Computed values

PBEsol predicts that Si: the Si(001) surface with 1 Al, 2 O and 1 H added, structure 23df06 has an E − E_start of 0.25 eV.